{"formula": "tetragonal CoCuSn4", "sg": "P4/mmm, tetragonal", "xc": "HSE03", "average volume per atom [Å3/atom]": 20.6}
{"formula": "CaAl2Si2-type BaCd2As2", "case": "pressure: 2 GPa", "xc": "PET-OMat-S (machine-learned potential)", "average volume per atom [Å3/atom]": 27.3}